Simulation summary

| Formula | System | Method | Remark | Result |
|---|---|---|---|---|
| amorphous SiO$_{2}$ containing 1.4 free OH per nm² | ligand transfer O* + SiF4 → O-SiF3* + F*, which hands F to a top Si atom (originally bonded to 4 O), cell area 1.45 nm² | RPBE//r2SCAN+rVV10 | not checked against measurements; one patch of a glass that a learned potential made; the site is in a strained three-membered ring; the surface is metastable, as it has a lower form | ΔE$_{ads}$ before reaction (negative if bound) 0.38 eV; reaction energy referenced to the separated reactants -0.96 eV |
| reaction Ni(dmap)2* → Ni(CH3N(CH3)CH2C(CH3)O)(dmap)* + H* on Ni/Si-terminated NiSi(111) precovered with 3.9 I per nm² | 1.54 nm² cell, dmap: 1-dimethylamino-2-propoxide | RPBE//rev-vdW-DF2 | the saddle has no imaginary mode on a rigid slab; any barrier to entering the layer is left out | TS energy vs. gas-phase reactant 1.25 eV |